Computed values

r2SCAN-D4//ωB97X-D3(BJ) predicts that electron-impact dissociative attachment of TiO(OH) gas forming Ti(OH) and O⁻ (remark: not checked against measurements; a ground state's spin is unsure) has a minimum energy thermochemically required for the reaction at 0 K of 5.56 eV.
r2SCAN + Landauer transport predicts that the Σ7 (21-30)[0001] symmetric tilt grain boundary in hcp Ti (remark: this method missed its lab check; a lower structure may exist; may depend on the cell's size) has a resistance–area product (RA) of 3.39 fΩ m², a mean electron reflection probability of 67.2 % and a Landauer conductance per unit cross-sectional area of 0.1985 ×10¹⁵ S/m².
PBEsol in Quantum ESPRESSO on r2SCAN+rVV10 geometries predicts that an m-Hf0.5Zr0.5O2 (001) slab in vacuum (P21/c, 6 cation layers) (alternating Hf and Zr planes, bare surfaces) (remark: not checked against measurements) has a surface energy (mean of both faces) of 1.62 J m-2.
HSE06-D3(BJ) on r2SCAN+rVV10 geometries gives an antiparallel bilayer of SnS2 on H-MoTe2 in AbA CbA stacking (sites lettered from the bottom, anions in capitals, strained to a common lattice) (remark: not checked against measurements; sensitive to the layer spacing, which this method didn't relax) an energy difference ΔE with respect to the AbA BaC stacking order of 14.04 meV per unit cell.
RPBE//r2SCAN+rVV10 gives the reaction InCl* + F* + HCl(g) → InCl2* + HF(g) at a top In atom (originally bonded to 3 O and 3 F) on fluorinated bixbyite In2O3(111) with 3.4 F/nm² (1.78 nm² surface cell) (remark: not checked against measurements; a state may be metastable) a reaction energy for uptake of the ligand of -0.11 eV.
rev-vdW-DF2//r2SCAN+rVV10 gives the reaction C2H2N3* + H2 → triazole + H* at a full inhibitor layer of 1,2,4-triazole (bound by triazole + OH* → C2H2N3* + H2O; 2.7 per nm²) on amorphous Al2O3 surface with an OH density of 7.2 nm⁻² (1.11 nm² supercell) (remark: r2SCAN+rVV10 missed its lab check on layers' densities and losses; one patch of a glass that a learned potential made; the slab has a lower form) a reaction barrier from the adsorbed state of 2.59 eV, an ETS − E(separated reactants) of 2.54 eV, an energy of the adsorbed products relative to the separated reactants of 1.80 eV, a ΔE, separated reactants → separated products of 2.54 eV and a reaction energy for desorption of the gaseous product of 0.75 eV.
LAK ΔSCF on r2SCAN geometries predicts that an O atom (bonded to 3 Hf at 2.01 to 2.14 Å; 5.0 Å into the amorphous HfO2 from the electrode's outer plane) in a stack of amorphous HfO2 film between (0001)-oriented ruthenium electrodes (remark: atoms' shifts narrowly missed their lab check; one small model of the interface; the stack has a lower, rebuilt form; the shift's zero is unsure by a few tenths of an eV) has an EB − ⟨EB⟩ for O 1s (average taken in amorphous HfO2, 3–5.5 Å from the metal) of 0.05 eV.
PBEsol gives perovskite-type CaTiO3 ((001) film clamped to the lattice of SrMoO3, space group Pmn21, pseudocubic axes a ≤ b) (remark: the same calculation in r2SCAN+rVV10 missed its lab check; the cell is polar, so this may be a frozen ferroelectric's response; r2SCAN+rVV10 missed a lab check of how strain shifts anatase's soft mode) a frequency of the a-polarised soft phonon of 135 cm⁻¹, a soft-mode frequency along the b axis of 135 cm⁻¹, a soft-mode wavenumber along c of 151 cm⁻¹, a relative contribution of the soft mode to the lattice dielectric constant along a of 0.11, a proportion of the ionic dielectric response along b arising from the soft phonon of 0.11 and a Δε_soft/ε_ion along c of 0.18.
r2SCAN gives an O atom (bonded to 1 In and 2 Ga; 3.34 Å from the defect) at an O vacancy holding one H (charge +1; as H on metal; the missing O was bonded to 1 In, 1 Ga and 1 Zn; nearest metals Ga at 1.8 Å, In at 2.3 Å, Zn at 2.6 Å, Ga at 3.3 Å and Zn at 3.5 Å) in In-Ga-Zn oxide (amorphous, 2:1:1 metal atomic ratio) (remark: such values missed their lab check; a learned potential made the glass) a ¹⁷O C_Q of 5.06 MHz and an electric field gradient asymmetry parameter of 0.57.
harmonic transition-state theory on r2SCAN+rVV10//rev-vdW-DF2 predicts that breakdown of CH3C(CH2)(CH3)NH2 already adsorbed on N/Ti-terminated TiN(100) into CH3C(CH2)CH3* and NH2* (remark: the same calculation in rev-vdW-DF2 missed its lab check on barriers) has a decadic logarithm of the forward rate coefficient in s⁻¹ at 200 °C of 4.8, a decadic logarithm of the forward rate coefficient in s⁻¹ at 300 °C of 6.5, a decadic logarithm of the forward rate coefficient in s⁻¹ at 400 °C of 7.7 and a common logarithm of the rate constant of the back reaction in s⁻¹ per site, at 300 °C and unit coverages of 4.5.
r2SCAN predicts that an O vacancy with added H near the interface of SiO2 on Si(001) (model 2) (at a depth of 0.8 Å in the Si from interface 1) (remark: one site in one model; the passivant doesn't stay bonded at the defect; includes a wider rearrangement of the stack; not checked against measurements) has an energy released on capture of an interstitial H atom from 7.0 Å inside the Si with the Fermi level midway between the VBM and CBM of Si of 0.92 eV and a BE vs. interstitial H at depth 7.0 Å in Si (EF at Si CB edge, positive = bound) of 0.98 eV.
a collision-limit estimate on CCSD(T)//PBE0-D3(BJ) gives the gas-phase reaction Pb(OH)2 → Pb(OH) + OH (remark: not checked against measurements) a common logarithm of an upper bound on the high-pressure-limit rate constant in s⁻¹ at 200 °C of -18.9, a common logarithm of an upper bound on the high-pressure-limit rate constant in s⁻¹ at 300 °C of -12.6 and a common logarithm of an upper bound on the high-pressure-limit rate constant in s⁻¹ at 400 °C of -8.2.